Simulation summary

PBEsol run on Al₃CoSc₄ (space group P4/mmm, tetragonal), Ir_Co, 1 out of 4 finished: substitution energy = -1.42 eV